With M05-2X, we obtain for zirconium-site niobium (Nb_Zr) in magnesium fluorozirconate (Fm-3m) (1-in-4 replacement) a theoretical HOMO-LUMO gap of 6.039 eV, a net spin magnetisation per cell of 1 Bohr magnetons and a maximum local spin moment of 0.823 Bohr magnetons. With HSE, we obtain for a neutral calcium monovacancy (V_Ca) (site 1 of 2) in Ca2HfZrSb4 (P2/m) (32 atoms per supercell) a density of states within about 0.4 eV of the Fermi energy of 0.197 states/eV per atom. Calculations on a neutral iron monovacancy (V_Fe) (site 3 of 3) in Fe5Rh (P-3m1) (36 atoms per supercell) with GGA-PBEsol yield a mean outward relaxation of the nearest neighbours around the defect of -0.023 Å and a maximum atomic displacement in the host lattice of 0.068 Å. Calculations on a (11-20)-oriented CoNiCu2 surface (P-6m2) (6.2 Å thick film) with r²SCAN yield a work function of 4.4 eV. Calculations on Ta4In (I4/m) with r2SCAN-L yield a density of states within about 0.2 eV of the Fermi energy of 0.645 states/eV per atom. With HSE, we obtain for the (100) surface of Cu2Zn3 (Fdd2) (4.3 Å film) a theoretical bandgap of 0.0 eV. Calculations on potassium-site strontium (Sr_K) in vacancy-ordered double perovskite potassium hexachlorotitanate(IV) (1-in-8 replacement) with LDA yield a theoretical largest eigenvalue gap in the neighborhood of the Fermi level of 2.025 eV and a theoretical HOMO-LUMO gap of 0.000 eV. Calculations on a neutral Si-on-Mo antisite (site 2 of 4) in W2Mo4C5Si (P3m1) (48-atom cell, from the pure elements) with MACE-MPA-0 (machine-learned potential) yield a defect formation enthalpy ΔH_f of 2.7 eV. Calculations on platinum-site iridium (Ir_Pt) (12-fold site) in Pt5InGe (P4/mmm) (1-in-20 replacement) with GGA-PBEsol yield a density of states within about 0.4 eV of the Fermi energy of 0.551 states/eV per atom. With SCAN, we obtain for MoW2Mn6Si3 (C2/m) (remark: doubtful: it includes the strain energy of another functional's geometry) a ΔH_mix relative to WMn2Si (P4/mmm) and MoMn2Si (P4/mmm) of -0.076 meV per atom. With r2SCAN+SOC, we obtain for neutral antisite indium on the platinum sublattice (In_Pt) in Rh2PtIn (I4/mmm) (32 atoms per supercell) a density of states within about 0.4 eV of the Fermi energy of 0.890 states/eV per atom. With EAM (force field), we obtain for Pt5Cu (Pm) an atomic volume of 14 Å³ per atom.